formula, case, functional, remark, defect segregation energy with respect to bulk NiSi₂ (negative = bound) [eV]
diffusion of the interstitial N along the coincidence interface of Si-terminated NiSi2(111) with Ti-terminated TiN(111), "7:12 coincidence cell, rotation angle 10.9°, TiN strained by -2.8% and -2.8%", RPBE, the same calculation in r2SCAN missed its lab check; an idealized interface, -2.07
diffusion of the interstitial N along the coincidence interface of Si-terminated NiSi2(111) with Ta-terminated WC-type TaN(0001), "7:12 coincidence cell, rotation angle 10.9°, TaN strained by -1% and -1%", RPBE, the same calculation in r2SCAN missed its lab check; an idealized interface, -2.14
diffusion of the interstitial N along the Σ5 (310)[001] symmetric tilt grain boundary in fluorite NiSi2, -, r2SCAN meta-GGA, not checked against measurements, -1.96